gadolinium and tantalum co-doped ZrO2, antipolar orthorhombic phase (Pbca), at 3.12% and 3.12% of cation sites, respectively, 0 GPa, Zr30GdTaO64 quasirandom supercell, single configuration by r²SCAN+rVV10 (remark: not checked against measurements) => energy relative to the polar orthorhombic Pca2_1 phase -14.6 meV per formula unit
aluminum–cerium co-doped tetragonal HfO2 (P42/nmc), on 6.25% and 3.12% of cation sites respectively, with 1.56% of O sites vacant as compensation, 0 GPa, Hf29Al2CeO63 quasirandom supercell, single configuration by r²SCAN (remark: the same calculation in r2SCAN+rVV10 missed its lab check; the tetragonal cell is distorted, and is tetragonal only on average) => energy relative to the polar orthorhombic Pca2_1 phase -4.2 meV per formula unit
antipolar orthorhombic (Pbca) ZrO2 with Si on 3.12% of the cation sites and uncompensated vacancies on 3.12% of the O sites, stress-free, one quasi-random Zr31SiO62 cell by r²SCAN (remark: not checked against measurements) => energy relative to the polar orthorhombic Pca2_1 phase -14.4 meV per formula unit
Pbcn-HfO2 containing 6.25 at.% Sc (cation basis) and 3.12 at.% F (anion basis), 0 GPa, Hf30Sc2O62F2 quasirandom supercell, single configuration by r²SCAN (remark: not checked against measurements) => energy relative to the polar orthorhombic Pca2_1 phase 29.4 meV per formula unit
Hf0.5Zr0.5O2:Er (6.25 cat%) in the monoclinic P21/c phase with compensating V_O on 1.56% of sites, 0 GPa, Hf15Zr15Er2O63 quasirandom supercell, single configuration by r²SCAN+rVV10 (remark: not checked against measurements) => energy relative to the polar orthorhombic Pca2_1 phase -29.5 meV per formula unit
antipolar Pbca ZrO2 co-doped with 12.5% Y and 6.25% Si on the cation sublattice and charge-compensated by 3.12% vacancies on the O sublattice, 0 GPa, Zr26Y4Si2O62 quasirandom supercell, single configuration by GGA-PBEsol (remark: not checked against measurements) => energy relative to the polar orthorhombic Pca2_1 phase 8.4 meV per formula unit
non-polar orthorhombic (Pbcn) HfO2 with Ca on 3.12% of the cation sites, compensating vacancies on 1.56% of the O sites and uncompensated vacancies on 1.56% of the O sites, 0 GPa, Hf31CaO62 quasirandom supercell, single configuration by HSE06 on r²SCAN+rVV10 geometries (remark: not checked against measurements) => energy relative to the polar orthorhombic Pca2_1 phase 29.0 meV per formula unit
tetragonal (P42/nmc) HfO2 with Lu on 3.12% of the cation sites and Nb on 3.12% of the cation sites, stress-free, one quasi-random Hf30LuNbO64 cell by HSE06 on r²SCAN+rVV10 geometries (remark: the same calculation in r2SCAN+rVV10 missed its lab check) => energy relative to the polar orthorhombic Pca2_1 phase 66.1 meV per formula unit
monoclinic (P21/c) Hf0.25Zr0.75O2 with uncompensated vacancies on 3.12% of the O sites, stress-free, one quasi-random Zr24Hf8O62 cell by r²SCAN+rVV10 (remark: not checked against measurements) => energy relative to the polar orthorhombic Pca2_1 phase -29.2 meV per formula unit
tetragonal (P42/nmc) ZrO2 with Ge on 6.25% of the cation sites, with the dopants filling adjacent cation planes in turn, normal to the polar phase's c axis, stress-free, Zr30Ge2O64 cell by r²SCAN+rVV10 (remark: this method missed its lab check) => energy relative to the polar orthorhombic Pca2_1 phase -27.9 meV per formula unit
monoclinic (P21/c) HfO2 with Co on 6.25% of the cation sites and compensating vacancies on 3.12% of the O sites, stress-free, one quasi-random Hf30Co2O62 cell by DFT-LDA (remark: not checked against measurements) => energy relative to the polar orthorhombic Pca2_1 phase -55.9 meV per formula unit
indium and tantalum co-doped ZrO2, antipolar orthorhombic phase (Pbca), at 3.12% and 3.12% of cation sites, respectively, 0 GPa, Zr30InTaO64 quasirandom supercell, single configuration by DFT-LDA (remark: not checked against measurements) => energy relative to the polar orthorhombic Pca2_1 phase -14.0 meV per formula unit